Simulation summary

| crystal | space group | functional | result |
|---|---|---|---|
| C24H42As2Br2Pd | P-1, No. 2 | r2SCAN+rVV10 | mean Bader charge (Pd) 0.22 e; mean Bader charge (C) -0.12 e; mean Bader charge (As) 0.96 e; mean Bader charge (H) 0.04 e; mean Bader charge (Br) -0.50 e |
| Au1 H3 Rb1 | I4/mmm, No. 139 | r²SCAN | mean Bader charge (Rb) 0.84 e; mean Bader charge (Au) -0.11 e; mean Bader charge (H) -0.24 e |
| Cd1 O6 Pu1 Rh1 | P-31c, No. 163 | r2SCAN+U | mean Bader charge (Cd) 1.45 e; mean Bader charge (Rh) 1.48 e; mean Bader charge (Pu) 2.68 e; mean Bader charge (O) -0.94 e |
| V2Co | P42/mnm | r²SCAN | mean Bader charge (V) 0.58 e; mean Bader charge (Co) -1.17 e |
| Rh1 Sr5 | Pmma, No. 51 | r²SCAN | mean Bader charge (Sr) 0.58 e; mean Bader charge (Rh) -2.72 e |
| P2 S6 Zn1 | C2/c, No. 15 | r²SCAN | mean Bader charge (Zn) 0.98 e; mean Bader charge (P) 1.59 e; mean Bader charge (S) -0.70 e |
| Al4 Y1 | Imma, No. 74 | r²SCAN | mean Bader charge (Y) 1.39 e; mean Bader charge (Al) -0.35 e |
| Ag3 Au2 Ga1 | Pmm2, No. 25 | r²SCAN | mean Bader charge (Ag) 0.10 e; mean Bader charge (Au) -0.34 e; mean Bader charge (Ga) 0.39 e |
| Pd1 Zn2 Zr2 | P4/mbm, No. 127 | r²SCAN | mean Bader charge (Zr) 1.47 e; mean Bader charge (Pd) -1.17 e; mean Bader charge (Zn) -0.89 e |
| Cu3(PF6)F6 | Im-3m | r²SCAN | mean Bader charge (Cu) 1.62 e; mean Bader charge (P) 4.02 e; mean Bader charge (F) -0.74 e |
| AgGaCl4 | I-4 | r2SCAN+rVV10 | mean Bader charge (Ag) 0.60 e; mean Bader charge (Ga) 1.64 e; mean Bader charge (Cl) -0.56 e |
| Rb2CoPt2S4 | C2/m | r2SCAN+rVV10 | mean Bader charge (Rb) 0.83 e; mean Bader charge (Co) 0.67 e; mean Bader charge (Pt) 0.10 e; mean Bader charge (S) -0.63 e |
| Ag3 Se4 Ta1 | P-43m, No. 215 | r2SCAN+rVV10 | mean Bader charge (Ag) 0.27 e; mean Bader charge (Ta) 1.73 e; mean Bader charge (Se) -0.63 e |
| La2NiPt6B | R-3m | r²SCAN | mean Bader charge (La) 1.70 e; mean Bader charge (Ni) 0.18 e; mean Bader charge (Pt) -0.65 e; mean Bader charge (B) 0.33 e |
| Ba1 Se3 Si1 | P2_1/c, No. 14 | r2SCAN+rVV10 | mean Bader charge (Ba) 1.51 e; mean Bader charge (Si) 2.23 e; mean Bader charge (Se) -1.25 e |
| C12H10Ho2O16 | P-1, No. 2 | r2SCAN+rVV10 | mean Bader charge (Ho) 2.35 e; mean Bader charge (H) 0.53 e; mean Bader charge (C) 0.87 e; mean Bader charge (O) -1.28 e |
| Co1 La8 Pd2 Ru1 | P2/m, No. 10 | r²SCAN | mean Bader charge (La) 0.93 e; mean Bader charge (Co) -1.79 e; mean Bader charge (Ru) -2.03 e; mean Bader charge (Pd) -1.82 e |
| Au1 Mo1 Pt2 | P4/mmm, No. 123 | r²SCAN | mean Bader charge (Mo) 1.03 e; mean Bader charge (Pt) -0.48 e; mean Bader charge (Au) -0.06 e |
| Cu1 Ni6 Ti1 | P4/mmm, No. 123 | r²SCAN | mean Bader charge (Ti) 1.44 e; mean Bader charge (Ni) -0.25 e; mean Bader charge (Cu) 0.05 e |
| C20H22Cl2CuN2O2 | P-1, No. 2 | r2SCAN+rVV10 | mean Bader charge (N) -1.25 e; mean Bader charge (H) 0.04 e; mean Bader charge (Cu) 1.14 e; mean Bader charge (C) 0.17 e; mean Bader charge (O) -1.21 e; mean Bader charge (Cl) -0.29 e |
| Cl2 La2 Se1 | R-3m, No. 166 | r2SCAN+rVV10 | mean Bader charge (La) 1.62 e; mean Bader charge (Se) -1.64 e; mean Bader charge (Cl) -0.80 e |
| ScPt2Sn | Fm-3m | r²SCAN | mean Bader charge (Sc) 1.68 e; mean Bader charge (Pt) -1.20 e; mean Bader charge (Sn) 0.71 e |
| Cl1 Re3 Te4 | P-1, No. 2 | r2SCAN+rVV10 | mean Bader charge (Re) 0.40 e; mean Bader charge (Te) -0.15 e; mean Bader charge (Cl) -0.60 e |
| Ge2 La3 Ni4 | C2/m, No. 12 | r²SCAN | mean Bader charge (La) 1.48 e; mean Bader charge (Ni) -0.67 e; mean Bader charge (Ge) -0.87 e |
| Gd1 S3 Tl3 | P2_1/m, No. 11 | r2SCAN+rVV10 | mean Bader charge (Tl) 0.53 e; mean Bader charge (Gd) 1.91 e; mean Bader charge (S) -1.17 e |
| C20H12F6O4 | P-1 | r2SCAN+rVV10 | mean Bader charge (C) 0.38 e; mean Bader charge (H) 0.10 e; mean Bader charge (O) -1.18 e; mean Bader charge (F) -0.68 e |
| In2 Ni1 Sc2 Sn4 | Cmmm, No. 65 | r²SCAN | mean Bader charge (Sc) 1.43 e; mean Bader charge (Ni) -0.54 e; mean Bader charge (In) 0.06 e; mean Bader charge (Sn) -0.61 e |
| In1 Ni1 Sb1 | F-43m, No. 216 | r²SCAN | mean Bader charge (Ni) -0.37 e; mean Bader charge (In) 0.55 e; mean Bader charge (Sb) -0.18 e |
| Au1 Ge1 Y1 | P-62m, No. 189 | r²SCAN | mean Bader charge (Y) 1.72 e; mean Bader charge (Au) -0.93 e; mean Bader charge (Ge) -0.79 e |
| Pd4Cu5Ag | P4/mmm | r²SCAN | mean Bader charge (Pd) -0.27 e; mean Bader charge (Cu) 0.23 e; mean Bader charge (Ag) -0.06 e |
| Ca1 Mg2 Pd2 | I4/mmm, No. 139 | r²SCAN | mean Bader charge (Ca) 1.43 e; mean Bader charge (Mg) 1.45 e; mean Bader charge (Pd) -2.16 e |
| Tl2AgCrI6 | R3 | r2SCAN+U+rVV10 | mean Bader charge (Tl) 0.62 e; mean Bader charge (Ag) 0.31 e; mean Bader charge (Cr) 1.25 e; mean Bader charge (I) -0.47 e |